Rh (Fm-3m), randomly placed V atoms on Rh sites, 12.0 per 100 lattice sites; r2SCAN on PBEsol geometries; approximate relative contribution of rhodium to the PDOS at EF 90 %; approximate relative contribution of vanadium to the PDOS at EF 10 %
Ruddlesden-Popper Sr5Ti4O13 with 2 Ba for Sr in 2 formula units, lowest arrangement found, stress-free, space group Cm; r2SCAN+rVV10 (remark: not checked against measurements); mean distance between strontium and its coordinating neighbours 2.706 Å; smallest nearest-neighbor distance around Sr 2.463 Å; CN_eff(Sr) 10.3; largest deviation of Sr from its ideal lattice site 0.07 Å; mean distance between barium and its coordinating neighbours 2.810 Å; smallest nearest-neighbor distance around Ba 2.759 Å
ligand-exchange pathway from HfH3I + SiH4 to HfH4 + SiH3I in the gas phase; ωB97X-D3(BJ); r_Hf–H (new bond in product 1) 1.85 Å; first-product Mayer bond order for the newly created Hf–H bond 0.96; Hirshfeld stockholder charge on the first product's hafnium atom 0.76 e; newly formed Si–I bond distance in product 2 2.42 Å; Mayer bond order (MBO) of the newly formed Si–I bond in the second product 1.14; partial atomic charge of silicon in the second product (Hirshfeld method) 0.28 e
cubic Mo3Al (Pm-3n), He diffusing interstitially; PBEsol + harmonic transition-state theory on rescaled r2SCAN geometries and vibrations (remark: not checked against measurements; most of the impurity would be trapped at vacancies, so a measured diffusivity would be lower); log10 diffusivity (m²/s, T = 100 °C) -9.8; log10 diffusivity (m²/s, T = 400 °C) -8.4; log10 diffusivity (m²/s, T = 800 °C) -7.8; effective activation energy of diffusivity, −kB d(ln D)/d(1/T), at 400 °C 0.23 eV; common logarithm of the diffusion frequency factor D₀ in m²/s at 400 °C -6.6
an O vacancy with added 2 F near the interface of SiO2 on Si0.75Ge0.25(001) strained to Si, 0.3 Å into the Si0.75Ge0.25 from interface 1; HISS (remark: one site in one model; includes a wider rearrangement of the stack; not checked against measurements); E_pass (vs. F2 molecules, EF at Si0.75Ge0.25 midgap, exothermic if negative) -8.62 eV; passivation reaction energy (negative if exothermic) from 2 HF, releasing H2 (Fermi level at mid-gap of Si0.75Ge0.25) -2.53 eV
baddeleyite-type hafnium(IV) oxide, (In_{Hf} + Si_{Hf}) complex, charge 0, spin 1/2, about C1 symmetry, nucleus: Hf with 7 O at 2.02 to 2.33 Å, 3.54 Å from the atom with the most spin; HSE (remark: a lower, rearranged state exists; the isotropic part lacks core polarization); hafnium-177 hyperfine interaction tensor eigenvalue closest to zero -8.10 MHz; intermediate-magnitude principal value of the ¹⁷⁷Hf hyperfine tensor -9.91 MHz; largest-magnitude principal value of the ¹⁷⁷Hf hyperfine tensor -10.5 MHz
SiF4* scission to SiF3* + F* on Si-terminated IrSi (011) (axis convention b < a < c) precovered by 5.1 Cl nm⁻², surface cell area 1.57 nm²; harmonic transition-state theory on RPBE//rev-vdW-DF2 (remark: the layer rearranges into a higher form than its reference, and a lower one may exist; the reactant is unbound in this method, so this means little); log10 of the forward rate constant in s⁻¹ at 200 °C -12.1; log10 of the forward rate constant in s⁻¹ at 300 °C -8.0; log10 of the forward rate constant in s⁻¹ at 400 °C -5.2
a-SiO2 (4.1 OH/nm²), C atom (in C6H16N2Zr; bonded to 3 H and C; one of 2 alike) of the adsorbed product of the step O-H* + O-Zr(NEtMe)3* → (O)2Zr(NEtMe)2* + HNEtMe (earlier: Zr(NEtMe)4 binds at O-H and loses NEtMe as HNEtMe), surface concentration Γ = 0.69 nm⁻²; r2SCAN+rVV10 (remark: one small patch, and a learned potential made the glass; the surface is metastable, as it has a lower form; the product may have lower forms); C-H bond distance 1.09 Å; r(C-C) 1.52 Å; Δz above the uppermost heavy atom of the adsorbate-free surface 0.7 Å
amorphous InGaZnO4 with a surface OH density of 6.9 nm⁻², band of the W-O stretch of O bonded to Ga and W (mixed with the Ga-O stretch of O bonded to Ga and W; one mode per cell) at the reacting site before the step O-H* + O-WF5* → (O)2WF4* + HF (earlier: WF6 binds at O-H and loses F as HF), cell area 1.2 nm²; GGA-PBEsol (remark: one small patch, and a learned potential made the glass); mean bond length ⟨r⟩ of the stretching bonds 1.802 Å
reaction Ni(iPr-dad)2* → Ni(CH3CH(CH3)NCHCHNC(CH3)CH3)(iPr-dad)* + H* on Ni/Si-terminated NiSi(111) precovered with 1.3 N(CH3)2 per nm², 1.54 nm² cell, iPr-dad: 1,4-diisopropyl-1,4-diazabutadiene; harmonic transition-state theory on rev-vdW-DF2 (remark: this method missed its lab check on clean surfaces' barriers; may be too fast, as any rise to the separated fragments isn't counted); log10 of the forward rate constant in s⁻¹ at 200 °C 5.3; log10 of the forward rate constant in s⁻¹ at 300 °C 6.6; log10 of the forward rate constant in s⁻¹ at 400 °C 7.6
diffusion of Zr along the (10-12)[1-210] symmetric tilt GB in hcp Ru; RPBE (remark: the same calculation in r2SCAN missed its lab check); energy change on segregation from the lowest-energy site in bulk Ru (negative if energetically favourable) -0.94 eV
wurtzite gallium mononitride (P6_3mc), (O_{N} + Sc_{Ga}) complex, charge +1, atom: N with 3 Ga at 1.94 to 1.95 Å and 1 Sc at 2.06 Å, 2.1 Å from the defect; r2SCAN ΔSCF (remark: such values missed their lab check); ΔBE(N 1s) vs. defect-free bulk 0.06 eV; initial-state contribution to the N 1s core-level shift relative to the perfect crystal 0.04 eV; final-state term of the N 1s CLS (referenced to the defect-free bulk) 0.02 eV
gallium zinc oxide (amorphous, 1 Ga per 1 Zn), O atom (bonded to 3 Zn; 3.81 Å from the defect) at an O vacancy holding two H (charge +2; as one H on metal and a hydroxyl; the missing O was bonded to 2 Ga and 1 Zn; nearest metals Ga at 1.8 Å, Zn at 2.2 Å, Ga at 2.9 Å, Zn at 3.1 Å and Ga at 3.2 Å); r²SCAN (remark: such values missed their lab check; a learned potential made the glass); electric quadrupole coupling constant C_Q of the O-17 nucleus 3.23 MHz; EFG tensor asymmetry 0.84
H at an interstitial site in amorphous In-Hf oxide (In:Hf = 5:1 at. ratio), structure 1, 155 atoms per cell; r2SCAN + transition-state theory (remark: a learned potential made the glass; not checked against measurements); H/D diffusivity ratio, DH/DD, at 100 °C 4.9; H/D diffusivity ratio, DH/DD, at 200 °C 3.1; H/D diffusivity ratio, DH/DD, at 300 °C 2.4; H/D diffusivity ratio, DH/DD, at 400 °C 2.0
dimerized Si0.5Ge0.5(100)-(2×1) with all dimer atoms singly capped by fluorine, etch step (*Si)SiF3 + *Ge-F → *Si-*Ge + SiF4(g), where the two that stay were already bonded before the step (SiF4 leaving, with a neighbour's F; once the site has reacted with 2 F2), cleaving the 2.33 Å bond of the Si initially bound to F (1.56, 1.58, 1.60 Å) and a second Si (2.33 Å), 1.22 nm² slab cell; r2SCAN+rVV10 (remark: its k-points omit Γ, so the gap may be too wide; may include the relief of strain in an etched pit; one random arrangement of the alloy); vacuum-aligned highest occupied level of the product slab, free of gaseous products -6.81 eV; vacuum-referenced energy of the slab's lowest unoccupied state after reaction and desorption of any volatile product -5.59 eV
single Nb adatom on bare rutile TiO2(110), unreacted on the surface; r2SCAN+rVV10 (remark: this method missed its lab check; rests on an intact structure that is metastable against reacting with the surface; depends on the slab's thickness); binding energy relative to the free atom (positive = bound) 4.73 eV
HfSiO4 (I41/amd), vacancy of O next to a vacancy of O, charge -2, atom: Si with 3 O at 1.71 to 1.73 Å, 1.3 Å from the defect; r²SCAN (remark: the vacancy's electrons may be shared out unevenly); QTAIM atomic charge of Si in the ground state 1.67 e; Bader charge difference Δq of Si (defective minus pristine crystal) -1.52 e
the first intermediate in the aqueous cleavage of the Si-Si bond of SiH(SiH3)2-SiH3 (a cluster model of silicon) by OH⁻, no further explicit waters, etchant at 1 mol/L, associative path; at this point: adduct; B3LYP-D4/C-PCM; distance between the central Si and the leaving Si 2.852 Å; new-bond length d(Si–O) 1.750 Å; angle between the newly bound group and the leaving group at the reaction center 171 deg
amorphous In-Zn oxide (In:Zn = 2:1), O atom (bonded to 1 In and 3 Zn; 3.63 Å from the defect) at an O vacancy (charge +2; the missing O was bonded to 2 In and 1 Zn; nearest metals Zn at 1.5 Å, In at 2.1 Å, Zn at 2.7 Å, In at 2.9 Å and Zn at 3.1 Å); r²SCAN (remark: such values missed their lab check; a learned potential made the glass); electric quadrupole coupling constant C_Q of the O-17 nucleus -2.19 MHz; EFG tensor asymmetry 0.79
breaking of the Si-N bond by F⁻(aq) in silicon nitride modeled as the cluster Si(OH)3-NHSi(NH2)3, with 3 extra explicit water molecules and 1 M etchant, via an associative route; r2SCAN-D4/SMD//B3LYP-D4 (remark: this method missed its lab check); Gibbs free energy change from the separated reactants to the product complex at 25 °C -9.1 kJ mol⁻¹
bare Al(111), ordered monolayer of the carboxylic acid C9H18O2 (R-COOH → RCOO* + ½ H2, R = octyl), 4.15 molecules per nm², 2 per cell; optB88-vdW on rev-vdW-DF2 geometries (remark: not checked against measurements; noisy by about 0.05 eV); work function of the surface without the monolayer 4.21 eV
the reaction RuF5* → RuF4* + F* on Al/Ru-terminated RuAl(110); RPBE//rev-vdW-DF2 (remark: this method puts whole depositions too far uphill); ΔrE for separately adsorbed species -0.89 eV
2H-moly disulfide (P6_3/mmc), (C_{S} + F_{S}) complex, 2H polytype, lattice fixed to experiment, defect charge -1, point group Cs; RPBE; mean C–Mo distance (defect C to 3 Mo neighbours) 1.982 Å; mean F–Mo distance (defect F to 2 Mo neighbours) 2.262 Å
reaction Sc(Me-amd)Cp2* → Sc(cyclo[CCHCHCHCH])(Me-amd)(Cp)* + H* on Al/Sc-terminated Al3Sc(111) precovered with 3.4 C2H5 per nm², 2.03 nm² cell, Me-amd: N,N'-dimethylacetamidinate; optB88-vdW//rev-vdW-DF2 (remark: the same calculation in rev-vdW-DF2 missed its lab check on clean surfaces' barriers); intrinsic activation energy of the surface step, from the adsorbed reactant 1.43 eV; Ea,app (from the gas-phase reactant) 0.34 eV